Calculated properties

TiZrSe₄ (I-4m2, tetragonal), +1.5% biaxial strain in the (001) plane; DFT-LDA; strain energy 6.141 meV per atom; mean in-plane stress (negative in compression) 2.912 GPa
GaInP₂ (P3m1, trigonal), -4.5% biaxial strain in the (0001) plane, other dimensions held; r2SCAN meta-GGA; strain energy 58.50 meV per atom; mean in-plane stress (negative in compression) -9.971 GPa
Li2InPb (Fm-3m), +3% biaxial strain in the (001) plane; GGA-PBE; strain energy 3.998 meV per atom; mean in-plane stress (negative in compression) 0.912 GPa
PbCr₂GeI₂, nanosheet, +1% biaxial strain in its plane; PET-OMat-S (machine-learned potential); strain energy 1.136 meV per atom; mean in-plane 2D stress (positive = tensile) 0.699 N/m
Ni₄PdCo₂ (R-3m, rhombohedral), +2.4% biaxial strain in the (0001) plane; EAM (force field); strain energy 12.37 meV per atom; mean in-plane stress (negative in compression) 6.527 GPa
SnNi₂Sc₂S (R3m, rhombohedral), -2% biaxial strain in the (0001) plane; GGA-PBEsol; strain energy 9.201 meV per atom; mean in-plane stress (negative in compression) -4.331 GPa
Sn₂Si₂CGe₃ (R3m, rhombohedral), -2% biaxial strain in the (0001) plane; PET-MAD-S 1.6 (machine-learned potential); strain energy 8.534 meV per atom; mean in-plane stress (negative in compression) -3.311 GPa
Ni₅Ge₃ (C2/c, monoclinic), -2% biaxial strain in the (100) plane; PET-MAD-S 1.6 (machine-learned potential); strain energy 6.826 meV per atom; mean in-plane stress (negative in compression) -4.633 GPa
Co₆WTa (P4/mmm, tetragonal), -0.8% biaxial strain in the (001) plane; CHGNet 0.3.0 (machine-learned potential); strain energy 0.896 meV per atom; mean in-plane stress (negative in compression) -1.568 GPa
TiZrS₂Se₂ (P3m1, trigonal), -3% biaxial strain in the (0001) plane; optB88-vdW; strain energy 18.52 meV per atom; mean in-plane stress (negative in compression) -4.251 GPa
Pd₃Co₇ (P3m1, trigonal), -1% uniaxial strain along [1-100]; MEAM (force field); strain energy 0.879 meV per atom; tension-positive uniaxial stress -2.290 GPa
ScInO₃ (P3m1, trigonal), +1.2% biaxial strain in the (11-20) plane; r2SCAN meta-GGA; strain energy 1.906 meV per atom; mean in-plane stress (negative in compression) 2.412 GPa
In₂ScN₃ (Cmc2₁, orthorhombic), +1% uniaxial strain along [001], other dimensions held; MACE-MPA-0 (machine-learned potential); strain energy 0.812 meV per atom; tension-positive uniaxial stress 1.655 GPa
BiTb₂O₂ (I4/mmm, tetragonal), -3% biaxial strain in the (100) plane; PET-OMat-S (machine-learned potential); strain energy 14.75 meV per atom; mean in-plane stress (negative in compression) -3.979 GPa
GaInO₃ (Cm, monoclinic), -3.6% uniaxial strain along [010], other dimensions held; PET-OMat-S (machine-learned potential); strain energy 12.83 meV per atom; tension-positive uniaxial stress -9.116 GPa
zinc blende cadmium telluride, +1.2% uniaxial strain along [001]; WC (remark: doubtful: it includes the strain energy of another functional's geometry); strain energy 0.036 meV per atom